DFT results

At the PET-OMAD-S (machine-learned potential) level, PdCu3Ga3 (P63/m) shows a lowest optical phonon at the zone centre (negative if imaginary) of 51.52 cm⁻¹.
At the HSE06 level, the (0 1 0) surface of NaO (Immm) (12.1 Å film) shows a surface energy of 0.51 J/m².
According to BEEF-vdW, IrCo₆Pt (P6̄m2) has a density of states within about 0.4 eV of the Fermi level of 1.038 states/eV per atom, a spin polarisation near the Fermi level of -34.39 % and a largest spin moment on one atom of 1.736 μB.
At the HSE06 level, the (1 1 0) surface of Sc₅Co₄Sn (P4/mmm) (8.7 Å film) shows a density of states within about 0.2 eV of the Fermi level of 0.355 states/eV per atom and a spin polarisation near the Fermi level of 3.51 %.
At the HSE06 level, In₄AlPAs₄ (I4̄m2) shows a calculated smallest direct gap of 0.954 eV.
At the PBEsol level, substitutional tantalum on the calcium site (Ta_Ca) (12-fold site) in Ca₃Zn₂Ga₉ (C2/m) (1 in 6) shows a substitution energy of 2.96 eV.
At the PBEsol+DMFT level, Ca substituting for Mg (site 1 of 2) in Mg2MoInO6 (R3) (1 in 8) shows a largest lasting moment of a d shell in the paramagnet of 0.844 μB and a largest instantaneous moment of a d shell of 1.626 μB.
According to PBEsol, substitutional sulfur on the oxygen site (S_O) (1-fold site) in a sheet of ZrW₂O₈ (1 in 24) (remark: doubtful) has an electron affinity of 5.36 eV.
At the BEEF-vdW level, the (1 0 0) surface of PdAuAg (C2) (4.6 Å film) shows a density of states within about 0.2 eV of the Fermi level of 0.418 states/eV per atom.
According to r2SCAN, the (0 0 1) surface of YRuSn₂ (Cmcm) (3.7 Å film) has a mean distance to the nearest neighbour of 2.690 Å, a distance between the film's outermost nuclei of 3.005 Å and a shortest distance between two atoms of 2.676 Å.
According to PBEsol, Cr₂₃C₆ (Fm3̄m) has a density of states within about 0.4 eV of the Fermi level of 0.837 states/eV per atom.
At the vdW-DF2 level, substitutional boron on the phosphorus site (B_P) (9-fold site) in Mn₃Ru₃ZnP₄ (P6̄m2) (1 in 12) shows a density of states within about 0.4 eV of the Fermi level of 0.714 states/eV per atom, a spin polarisation near the Fermi level of -14.69 %, a net spin moment of the cell of 22.13 μB and a largest spin moment on one atom of 2.506 μB.
At the PBEsol level, the neutral oxygen interstitial (Oᵢ) in Ca₂Ag₄ZnAl₃ (P4̄m2) (30-atom cell) shows a density of states within about 0.4 eV of the Fermi level of 0.437 states/eV per atom.
According to HSE06, a neutral Cd vacancy (site 4 of 4) in Cd4HgZn3Se8 (P3m1) (48-atom cell) has a calculated gap between filled and empty levels of 0.000 eV.
At the r²SCAN+SOC level, a neutral aluminum vacancy (V_Al) (next to 5 Al, 4 Rh, 4 Ru and 1 Ta) in TaRu₂RhAl₂ (P4mm) (48-atom cell) shows a density of states within about 0.4 eV of the Fermi level of 0.573 states/eV per atom.
At the optPBE-vdW level, BaIrO₃ (C2/c) (remark: doubtful: it includes the strain energy of another functional's geometry) shows an energy of formation of -1.80 eV per atom.
At the r2SCAN level, CsZnAgS2 (Cmme) shows a median energy of the optical transitions of 6.271 eV.
At the PBEsol level, the (110) surface of CdHgTe2 (I-42d) (6.9 Å film) shows an ionization potential of 5.06 eV.
According to HSE06, substitutional gold on the platinum site (Au_Pt) (site 3 of 5) in Pt₇Cu₅ (C2) (1 in 21) has a density of states within about 0.4 eV of the Fermi level of 0.549 states/eV per atom.
According to r2SCAN, Mn substituting for Ti (site 1 of 3) in Ti3NbAl2N2 (P3m1) (1 in 12) has a density of states within about 0.4 eV of the Fermi level of 0.415 states/eV per atom, a spin polarisation near the Fermi level of 1.66 % and a largest spin moment on one atom of 3.458 μB.
According to SCAN+rVV10, the (0001) surface of V₂Mo₂Al₃ (R3̄m) (6.1 Å film) has a density of states within about 0.2 eV of the Fermi level of 0.851 states/eV per atom.
According to PET-MAD-S 1.6 (machine-learned potential), neutral aluminum on the germanium site (Al_Ge) (site 5 of 5) in Zr₄AlGe₇ (C2) (48-atom cell, from the pure elements) has a defect formation energy of 0.16 eV.
According to r²SCAN+D3(BJ), a 2D form of InSbSe (Pm) (2 layers) has a hole mass (harmonic mean over directions) of 1.645 m_e.
According to mBEEF, a neutral Li-on-S antisite in Li2SO4 (Cmcm) (42-atom cell) has a net spin moment of the cell of 5 μB and a largest spin moment on one atom of 1.183 μB.